Calculated properties

diamond(111), with one H on each top C atom, after replacing 4.6 H per nm² by F, reaction H(surface) + HF(g) → F(surface) + H2(g), cell area 0.88 nm²; r²SCAN+rVV10 (remark: this method missed its lab check on metals); cumulative average reaction energy up to this coverage, starting from zero: 0.64 eV; mean reaction energy between 1.1 nm⁻² and this coverage: 0.65 eV
initially clean, unterminated 4H-SiC(11-20) after adsorbing 3.7 nm⁻² of O, reaction O(g) → O(surface), cell area 1.07 nm²; RPBE//r²SCAN+rVV10 (remark: r2SCAN+rVV10 missed its lab check on metals; a lower structure may exist; a rebuilt layer, which a real surface needn't reach); cumulative average reaction energy up to this coverage, starting from zero: -6.63 eV
F/Ag(111) with 4.6 F atoms nm⁻² adsorbed on the originally clean surface, reaction 1/2 F2(g) → F(surface), cell area 0.86 nm²; r²SCAN+rVV10 (remark: this method missed its lab check); cumulative average reaction energy up to this coverage, starting from zero: -2.88 eV; mean reaction energy between 3.5 nm⁻² and this coverage: -2.84 eV
initially bare α-Al2O3(1-102), after replacing 6.6 O per nm² by S, reaction O(surface) + 1/2 S2(g) → S(surface) + 1/2 O2(g), cell area 1.22 nm²; r²SCAN+rVV10 (remark: not checked against measurements; a rebuilt layer, which a real surface needn't reach); cumulative average reaction energy up to this coverage, starting from zero: 2.44 eV
H/Nb(110) with 9.8 H atoms nm⁻² adsorbed on the originally clean surface, reaction H(g) → H(surface), cell area 0.92 nm²; RPBE//r²SCAN+rVV10 (remark: r2SCAN+rVV10 missed its lab check); cumulative average reaction energy up to this coverage, starting from zero: -3.10 eV
S/Cu(100) with 11.8 S atoms nm⁻² adsorbed on the originally clean surface, reaction H2S(g) → S(surface) + H2(g), cell area 1.01 nm²; RPBE//r²SCAN+rVV10 (remark: r2SCAN+rVV10 missed its lab check; a rebuilt layer, which a real surface needn't reach); cumulative average reaction energy up to this coverage, starting from zero: -0.49 eV
initially bare HfN(100), after adsorbing 7.4 F per nm², reaction HF(g) → F(surface) + 1/2 H2(g), 0.81 nm² cell; RPBE//r²SCAN+rVV10 (remark: not checked against measurements; r2SCAN+rVV10's magnetism here may be an artefact); cumulative average reaction energy up to this coverage, starting from zero: -2.05 eV
initially bare Pd(111), after adsorbing 22.9 O per nm², reaction H2O(g) → O(surface) + H2(g), 0.79 nm² cell; RPBE//r²SCAN+rVV10 (remark: r2SCAN+rVV10 missed its lab check; a rebuilt layer, which a real surface needn't reach; its electronic state is in doubt; r2SCAN+rVV10's magnetism here may be an artefact); cumulative average reaction energy up to this coverage, starting from zero: 2.05 eV
bare buckled-dimer Si(100), p(2×2) cell, following iodine adsorption to 5.1 × 10¹⁴ cm⁻², reaction 1/2 I2(g) → I(surface), cell area 1.18 nm²; HSE06//r²SCAN+rVV10 (remark: r2SCAN+rVV10 missed its lab check on metals); cumulative average reaction energy up to this coverage, starting from zero: -1.76 eV; mean reaction energy between 3.4 nm⁻² and this coverage: -1.63 eV
initially bare rutile SnO2(110), after replacing 3.1 O per nm² by S, reaction O(surface) + 1/2 S2(g) → S(surface) + 1/2 O2(g), cell area 1.29 nm²; RPBE//r²SCAN+rVV10 (remark: not checked against measurements; sensitive to the slab's thickness); cumulative average reaction energy up to this coverage, starting from zero: 1.19 eV
O/Cl-Ge(111) (one Cl atop every surface Ge, 1.6 O per nm²), reaction O(g) → O(surface), cell area 1.25 nm²; rev-vdW-DF2//r²SCAN+rVV10 (remark: r2SCAN+rVV10 missed its lab check on metals; a rebuilt layer, which a real surface needn't reach); cumulative average reaction energy up to this coverage, starting from zero: -4.84 eV
Ir(111)-(2×2)-O (0.25 ML O in fcc hollows) with 23.6 F per nm² adsorbed, reaction HF(g) → F(surface) + 1/2 H2(g), cell area 1.02 nm²; RPBE//r²SCAN+rVV10 (remark: r2SCAN+rVV10 missed its lab check; a rebuilt layer, which a real surface needn't reach); cumulative average reaction energy up to this coverage, starting from zero: 1.04 eV
initially bare InP(110), after adsorbing 10.9 Br per nm², reaction HBr(g) → Br(surface) + 1/2 H2(g), 1.47 nm² cell; HSE06//r²SCAN+rVV10 (remark: r2SCAN+rVV10 missed its lab check on metals; a rebuilt layer, which a real surface needn't reach); cumulative average reaction energy up to this coverage, starting from zero: -0.64 eV
Cl/Ru(10-10) with 13.1 Cl atoms nm⁻² adsorbed on the originally clean surface, reaction 1/2 Cl2(g) → Cl(surface), cell area 0.92 nm²; r²SCAN+rVV10 (remark: this method missed its lab check; a rebuilt layer, which a real surface needn't reach; r2SCAN+rVV10's magnetism here may be an artefact); cumulative average reaction energy up to this coverage, starting from zero: -1.92 eV; mean reaction energy between 8.7 nm⁻² and this coverage: -0.57 eV
fluorinated monoclinic HfO2(001) carrying 7.6 μ-F per nm², after 1.9 HF per nm² have adsorbed, reaction HF(g) → HF(surface, split or whole), cell area 1.05 nm²; r²SCAN+rVV10 (remark: not checked against measurements; the starting surface has a lower form); cumulative average reaction energy up to this coverage, starting from zero: -1.79 eV; mean reaction energy between 0.9 nm⁻² and this coverage: -1.91 eV
W(110) with 10.6 × 10¹⁴ F atoms/cm² adsorbed onto its 0.5 ML (2×1) phase of threefold-hollow O, reaction HF(g) → F(surface) + 1/2 H2(g), cell area 1.13 nm²; r²SCAN+rVV10 (remark: this method missed its lab check; a rebuilt layer, which a real surface needn't reach); cumulative average reaction energy up to this coverage, starting from zero: -0.93 eV
β-Si3N4(10-10) with 4.5 NH2 and 4.5 NH per nm², after replacing 3.0 NH2 per nm² by F, reaction NH2(surface) + HF(g) → F(surface) + NH3(g), 1.32 nm² cell; RPBE//r²SCAN+rVV10 (remark: not checked against measurements); cumulative average reaction energy up to this coverage, starting from zero: -1.14 eV; mean reaction energy between 1.5 nm⁻² and this coverage: -1.09 eV
initially bare rutile GeO2(110), after replacing 5.6 O per nm² by S, reaction O(surface) + 1/2 S2(g) → S(surface) + 1/2 O2(g), cell area 1.07 nm²; rev-vdW-DF2//r²SCAN+rVV10 (remark: not checked against measurements; a rebuilt layer, which a real surface needn't reach; sensitive to the slab's thickness); cumulative average reaction energy up to this coverage, starting from zero: 1.63 eV
SrO-terminated tetragonal SrTiO3(001), initially bare, with 2.5 O per nm² each replaced by 2 Cl, reaction O(surface) + Cl2(g) → 2 Cl(surface) + 1/2 O2(g), cell area 1.21 nm²; RPBE//r²SCAN+rVV10 (remark: not checked against measurements; a rebuilt layer, which a real surface needn't reach); cumulative average reaction energy up to this coverage, starting from zero: -2.31 eV
F/Au(111) with 6.9 F atoms nm⁻² adsorbed on the originally clean surface, reaction F(g) → F(surface), cell area 0.87 nm²; RPBE//r²SCAN+rVV10 (remark: r2SCAN+rVV10 missed its lab check; a rebuilt layer, which a real surface needn't reach); cumulative average reaction energy up to this coverage, starting from zero: -2.35 eV
I/Rh(111) with 8.0 I atoms nm⁻² adsorbed on the originally clean surface, reaction I(g) → I(surface), cell area 0.75 nm²; rev-vdW-DF2//r²SCAN+rVV10 (remark: r2SCAN+rVV10 missed its lab check; r2SCAN+rVV10's magnetism here may be an artefact); cumulative average reaction energy up to this coverage, starting from zero: -2.56 eV
GaN(10-10):NH2,H (one NH2 per top Ga, one H per top N) with 1.0 NH2 nm⁻² → F, reaction NH2(surface) + 1/2 F2(g) → F(surface) + 1/2 N2(g) + H2(g), cell area 0.99 nm²; rev-vdW-DF2//r²SCAN+rVV10 (remark: not checked against measurements); cumulative average reaction energy up to this coverage, starting from zero: -2.78 eV
rearranged form of bare monoclinic ZrO2(001), after replacing 2.8 O per nm² by S, reaction O(surface) + 1/2 S2(g) → S(surface) + 1/2 O2(g), 1.07 nm² cell; HSE06//r²SCAN+rVV10 (remark: not checked against measurements); cumulative average reaction energy up to this coverage, starting from zero: 1.47 eV
VN(100), bare before modification, with each of 1.5 N per nm² replaced by 3 Cl, reaction N(surface) + 3 HCl(g) → 3 Cl(surface) + NH3(g), cell area 0.67 nm²; rev-vdW-DF2//r²SCAN+rVV10 (remark: not checked against measurements; its electronic state is in doubt); cumulative average reaction energy up to this coverage, starting from zero: -2.31 eV
TiN(100) surface carrying 5.6 adsorbed sulfur atoms per nm², with no adsorbates beforehand, reaction H2S(g) → S(surface) + H2(g), cell area 0.71 nm²; r²SCAN+rVV10 (remark: not checked against measurements; a rebuilt layer, which a real surface needn't reach); cumulative average reaction energy up to this coverage, starting from zero: -0.68 eV
Cl/CoSi2(111) (Si-Co-Si trilayer termination) at 12.8 Cl nm⁻², from the clean surface, reaction HCl(g) → Cl(surface) + 1/2 H2(g), cell area 1.10 nm²; RPBE//r²SCAN+rVV10 (remark: not checked against measurements; a rebuilt layer, which a real surface needn't reach); cumulative average reaction energy up to this coverage, starting from zero: -0.48 eV
initially bare bixbyite Y2O3(111) after replacing 4.6 O per nm² with S, reaction O(surface) + 1/2 S2(g) → S(surface) + 1/2 O2(g), cell area 1.94 nm²; rev-vdW-DF2//r²SCAN+rVV10 (remark: not checked against measurements; a rebuilt layer, which a real surface needn't reach); cumulative average reaction energy up to this coverage, starting from zero: 1.78 eV
siloxane-bridged α-quartz SiO2(0001) with 7.0 HBr/nm² adsorbed on the bare surface, reaction HBr(g) → HBr(surface, split or whole), cell area 1.44 nm²; HSE06//r²SCAN+rVV10 (remark: not checked against measurements; a rebuilt layer, which a real surface needn't reach); cumulative average reaction energy up to this coverage, starting from zero: -0.33 eV; mean reaction energy between 4.9 nm⁻² and this coverage: -0.06 eV
ZrN(100) surface carrying 14.3 adsorbed chlorine atoms per nm², with no adsorbates beforehand, reaction HCl(g) → Cl(surface) + 1/2 H2(g), cell area 0.84 nm²; RPBE//r²SCAN+rVV10 (remark: not checked against measurements; a rebuilt layer, which a real surface needn't reach; its electronic state is in doubt; the slab may be too thin; this coverage is unstable against its neighbours, or a lower structure was missed); cumulative average reaction energy up to this coverage, starting from zero: -0.98 eV
HCl/hexagonal La2O3(0001) at 1.7 HCl nm⁻², from the clean surface, reaction HCl(g) → HCl(surface, split or whole), cell area 1.20 nm²; RPBE//r²SCAN+rVV10 (remark: not checked against measurements); cumulative average reaction energy up to this coverage, starting from zero: -1.31 eV; mean reaction energy between 0.8 nm⁻² and this coverage: -1.36 eV
pristine a-InGaZnO4 after substitution of S for 12.0 O/nm², reaction O(surface) + H2S(g) → S(surface) + H2O(g), cell area 1.16 nm²; rev-vdW-DF2//r²SCAN+rVV10 (remark: not checked against measurements; a rebuilt layer, which a real surface needn't reach; one patch of a glass that a learned potential made; the slab may be too thin); mean reaction energy between 7.7 nm⁻² and this coverage: -0.52 eV